{"compound": "ordered Mg₀.₅Zn₀.₅Te", "space_group": "I4̄2d", "system": "(110) biaxial strain, ε = +0.5%", "method": "HSE06", "remark": "without LO-TO splitting", "top zone-centre optical mode [cm^-1]": 258}
{"compound": "TiHfMg₂O₆", "space_group": "R3", "system": "+0.75% strain applied along the [0001] axis", "method": "PBEsol", "average volume per atom [Å³/atom]": 11}
{"compound": "Ni₃Co", "space_group": "R3̄m", "system": "(0001) biaxial strain, ε = +0.8%", "method": "PBEsol", "remark": "without LO-TO splitting", "top zone-centre optical mode [cm^-1]": 309}
{"compound": "Al₅PAs₂Sb₂", "space_group": "R3m", "method": "r²SCAN", "average volume per atom [Å³/atom]": 25}
{"compound": "SrSn3O4", "space_group": "P-62c", "method": "DD-r2SCANH+SOC", "calculated lowest direct bandgap [eV]": 2.926}
{"compound": "AlCu", "space_group": "P2/m", "method": "r²SCAN", "volumetric mass density [g/cc]": 5.699, "⟨dNN⟩ [Å]": 2.545, "lattice constant a [Å]": 4.342, "lattice constant b [Å]": 2.744, "lattice parameter c [Å]": 6.643, "angle between the a and c axes of the conventional cell [deg]": 91.04, "observed": "AlCu (body-centered orthorhombic): density 5.13 g/cm³"}
{"compound": "ordered Sr₀.₅Ca₀.₅S", "space_group": "R3̄m", "method": "LDA (VWN)", "electron effective mass [m_e]": 0.41}
{"compound": "SnPt₂Mg", "space_group": "I4/mmm", "method": "PBEsol", "remark": "without LO-TO splitting", "top zone-centre optical mode [cm^-1]": 258}
{"compound": "Zn₂CdCaTe₄", "space_group": "R3m", "method": "r²SCAN", "remark": "without LO-TO splitting", "top zone-centre optical mode [cm^-1]": 232}
{"compound": "ordered Pt₃Si₀.₅Ge₁.₅", "space_group": "C2/m", "system": "+1.6% strain applied along the [100] axis", "method": "HSE06", "average volume per atom [Å³/atom]": 16}
{"compound": "Al₂CuPt₂Zr₃Mg", "space_group": "Amm2", "method": "LDA", "remark": "doubtful: it includes the strain energy of another functional's geometry", "enthalpy of formation [eV per atom]": -0.7}
{"compound": "CsErS2", "space_group": "R-3m", "system": "+1.2% biaxial strain in the (0001) plane", "method": "HSE06", "highest spin moment of any atom [μB]": 2.961}